First-principles data

Calculations on NPuTe [P4/nmm] with hybrid DFT (HSE06) yield a computed band gap of 0.00 eV.
Calculations on IrNi5 [Cmmm] with DFT (r2SCAN) yield a computed band gap of 0.00 eV.
With HSE03, we obtain for Co3V2 [Cmcm] a computed band gap of 0.00 eV.
Calculations on C14H20AuF12N2O2 [P2/c] with BEEF-vdW (remark: doubtful: the cells may be in different spin or electronic states, so their differences needn't come from the stated change) yield a computed band gap of 0.00 eV.